DFT results

According to r2SCAN, NbTaK2O6 [Imm2, #44] has an a of 5.675 Å, a length of lattice vector b of 7.960 Å and a unit cell dimension c of 5.687 Å.
According to rVV10, Sb substituting for Se (SbSe) (site 4 of 4) in Zr3S2Se4 [P3m1, #156] (1 in 16) (remark: doubtful: the moment doesn't fit the electron count, so bands are partly filled on this k-mesh) has a net μ_spin per cell of 0.556 μB and a largest atomic spin magnetic moment of 0.168 μB.
At the mBEEF level, Au2MnMg(110) [P4/mmm, #123] (4.5 Å film) shows a largest atomic spin magnetic moment of 4.321 μB.
At the r²SCANh level, Fe substituting for Ge (FeGe) in rhombohedral GeTe (6.25% Fe) shows a net μ_spin per cell of 4 μB and a largest atomic spin magnetic moment of 3.459 μB.
According to SG4, Zr substituting for Sc (ZrSc) (5-fold site) in Sc5Te3 [P6_3/mcm, #193] (1 in 20) has a DOS within ~0.4 eV of EF of 0.908 states/eV per atom.
At the RS-DDH level, BeInAlSe4 [I-4] shows a calculated widest band gap in the vicinity of the Fermi level of 2.718 eV and a calculated gap between the highest occupied and lowest unoccupied levels of 2.718 eV.
At the HSE12 level, the (110) surface of CoAsO4 [Imma] (8.0 Å film) shows a calculated direct gap Eg,dir of 4.335 eV.
At the r2SCAN level, the (110) surface of MoPt [Pmma] (7.0 Å film) shows a work function of 4.67 eV.
According to HSE06, the (11-20) surface of IrCo4Ag3 [P3m1] (6.7 Å film) has a DOS within ~0.2 eV of EF of 0.225 states/eV per atom, a DOS spin polarization near EF of 14.71 % and a largest atomic spin magnetic moment of 2.266 μB.
At the r2SCAN level, a neutral Ni-site vacancy (v_Ni) (site 2 of 3) in Ni5V [Cmmm, #65] (36-atom cell) shows a DOS within ~0.4 eV of EF of 1.071 states/eV per atom.
According to PET-MAD-S 1.6 (machine-learned potential), AlCuSe2(101) [P4_2/m, #84] (12.5 Å film) has a specific surface energy of 0.37 J m⁻².
According to r2SCAN, P substituting for O (next to 4 Ca and 2 Sr) in SrCa4O5 [C2/m] (1 in 15) has a net μ_spin per cell of 1 μB and a largest atomic spin magnetic moment of 0.556 μB.
At the vdW-DF-cx level, Ga substituting for Zn (GaZn) (site 3 of 3) in Zn5CdTe6 [R3, #146] (1 in 20) (remark: doubtful) shows a net μ_spin per cell of 0.476 μB and a largest atomic spin magnetic moment of 0.112 μB.
According to r2SCAN, the (100) surface of TiV2Mn [Immm] (7.3 Å film) (remark: doubtful) has a magnetic moment of 0.61 μ_B/atom.
At the HSEsol level, CoLuH3(100) [Cmcm, #63] (7.1 Å film) shows a calculated direct gap Eg,dir of 0.752 eV.
At the HSE06 level, the (110) surface of NaAuC2 [P4/mmm] (13.1 Å film) shows an electron affinity χ of 3.80 eV.
At the OFR2 level, Zn2ZrSc(110) [Fm-3m, #225] (4.7 Å film) (remark: doubtful: it includes the strain energy of another functional's geometry) shows a specific surface energy of 1.47 J m⁻².
According to PBEsol+DMFT, a neutral Rh-site vacancy (VRh) (site 2 of 3) in Rh4MnLa2Ge3 [P-4m2, #115] (30-atom cell) (remark: not the ground state) has a largest persistent d-electron local moment in the paramagnet of 3.794 μB and a largest instantaneous d-shell magnetic moment of 3.917 μB.
According to PBEsol, Ga4HgAs4S [R3m, #160] (remark: doubtful: the gap is so narrow that the bands may be inverted) has an electron band mass of 0.02 m_e.
According to r2SCAN, the (110) surface of CdSn3Te4 [P4/mmm] (6.2 Å film) (remark: doubtful) has a DOS within ~0.2 eV of EF of 0.075 states/eV per atom.
At the r2SCAN level, Pd5MgSrP2 [P4/mmm, #123] shows a DOS within ~0.4 eV of EF of 0.312 states/eV per atom.
According to r²SCAN+SOC, neutral interstitial Al (Al_i) in Al3Ir2La [Cmcm, #63] (24-atom cell) has a DOS within ~0.4 eV of EF of 0.402 states/eV per atom.
According to HSE12, Sn2Pb3Se5(11-20) [R-3m, #166] (8.5 Å film) has an electron affinity χ of 3.31 eV.
According to r²SCAN+D3(BJ), a nanosheet of In2Te5 [C2/m, #12] (4 layers) has an energy of cleavage of 0.33 J m⁻².
At the PBEsol level, Zr4C2O [C2/m, #12] shows a mean atomic volume of 14.1 Å³/atom.
According to PBEsol, a neutral Pd-site vacancy (VPd) (site 3 of 4) in Pd9Ti2Mg [P4/mmm, #123] (48-atom cell) has a DOS within ~0.4 eV of EF of 0.590 states/eV per atom.
According to HSE12s, Ge substituting for As (GeAs) in Ru2BaAsP [I4mm, #107] (1 in 5) has a DOS within ~0.4 eV of EF of 0.258 states/eV per atom.
At the r2SCAN level, GaNi2AgF8 [Cmmm, #65] shows a largest atomic spin magnetic moment of 1.758 μB.
At the HSE06 level, AuCuCs2I6(100) [I4/mmm, #139] (4.0 Å film) shows a calculated band gap Eg of 1.18 eV.
At the HSE06 level, Lu substituting for Sc (LuSc) (6-fold site) in Al2InSc5 [I4/mcm, #140] (1 in 20) shows a DOS within ~0.4 eV of EF of 0.637 states/eV per atom.
At the r2SCAN level, TlCs2As [P2_1/m, #11] (remark: doubtful: the gap is so narrow that the bands may be inverted) shows an electron band mass of 0.62 m_e.
According to HSE06, Cd4KRbCs2Sb4 [C2/m, #12] has a calculated band gap Eg of 0.80 eV.